Computed values

Crystal  Space group  Case  Theory  Remark  E_f [eV]
Ti3MoAl2  P-3m1  neutral Mo-on-Al antisite, 54-atom cell, from the pure elements  rev-vdW-DF2  doubtful: it includes the strain energy of another functional's geometry  0.33
Nb6PtAl  Pm-3  neutral Pt-on-Nb antisite, 32-atom cell, from the pure elements  PET-MAD-S 1.6 (machine-learned potential)  -  -0.92
monoclinic Ga6Al2P3As5  Pm  neutral point defect Vac_As (site 1 of 5), 32-site supercell, all Δμ = 0 relative to the elemental phases  r2SCAN  -  3.55
CuCd2InSe4  Cm  neutral Cd-on-In antisite, 32-atom cell, from the pure elements  r2SCAN  -  0.33
orthorhombic Ca5NbN4F2  Amm2  neutral point defect Vac_F, 36-site supercell, all Δμ = 0 relative to the elemental phases  LDA  doubtful: it includes the strain energy of another functional's geometry  5.91
tetragonal La5AlSe8  I-4  neutral point defect Vac_La (site 1 of 2), 28-site supercell, all Δμ = 0 relative to the elemental phases  LDA  doubtful: it includes the strain energy of another functional's geometry  4.23
tetragonal HfTi3C2N2  P4/mmm  neutral point defect Hf_Ti (next to 4 C and 2 N), 32-site supercell, all Δμ = 0 relative to the elemental phases  PBEsol  -  -0.02
tetragonal Mg2Pt6B  P4/mmm  neutral point defect Ar_i, 36-site supercell, all Δμ = 0 relative to the elemental phases  r2SCAN  -  6.17
tetragonal Zr4PdAg  P4/mmm  neutral point defect Vac_Pd, 24-site supercell, all Δμ = 0 relative to the elemental phases  PBEsol  -  2.29
cubic InGa6AlN8  F-43m  neutral point defect Vac_N (next to 3 Ga and 1 In), 32-site supercell, all Δμ = 0 relative to the elemental phases  LDA  doubtful: it includes the strain energy of another functional's geometry  2.96
tetragonal VNi2Al3  P4/mmm  neutral point defect N_i, 24-site supercell, all Δμ = 0 relative to the elemental phases  PET-MAD-S 1.6 (machine-learned potential)  -  -2.21
tetragonal YHfPt6  P4/mmm  neutral point defect Vac_Pt (next to 8 Pt and 4 Y), 32-site supercell, all Δμ = 0 relative to the elemental phases  r2SCAN  -  1.81
Ca2GeP2  Cmc21  neutral P-on-Ge antisite, 30-atom cell, from the pure elements  r2SCAN+D3(BJ)-ATM  -  0.62
tetragonal Cr2Ir9Ni  P4/mmm  neutral point defect Vac_Ir (site 1 of 4), 48-site supercell, all Δμ = 0 relative to the elemental phases  PET-OMat-S (machine-learned potential)  -  2.09
monoclinic V6C5  C2/m  neutral point defect Va_V (site 2 of 2), supercell size: 33 atoms, chemical potential limit: V-rich  r2SCAN+rVV10  -  4.50
tetragonal LaZr2Ga2  I4/mmm  neutral point defect La_i, 25-site supercell, all Δμ = 0 relative to the elemental phases  WC  doubtful: it includes the strain energy of another functional's geometry  2.63